Computed values

formula; space group; case; theory; result
cubic lutetium dihydride; -; -3% (001) biaxial strain; WC; "DOS within ~0.2 eV of EF 0.188 states/eV per atom; mean Fermi velocity ⟨vF⟩ 7.294 10⁵ m/s; E_strained − E_unstrained 9.385 meV per atom; mean biaxial stress (tension positive) -5.182 GPa"
Au1 In1 O1; Cmme, orthorhombic; -; SevenNet-l3i5 (machine-learned potential); average volume per atom 19.2 Å³/atom
Mg1 O2 Zn1; P3m1, trigonal; -; DFT-PBE; "a 3.300 Å; unit-cell edge length c 5.208 Å; ρ 4.114 g/cm3; mean nearest-neighbor separation 1.996 Å; min. Mg–1NN distance 1.985 Å; longest Mg bond length in the first coordination shell 2.003 Å"
Hf1 Si4 W1; F222, orthorhombic; -; DFT-r2SCAN; heat of formation -0.32 eV/atom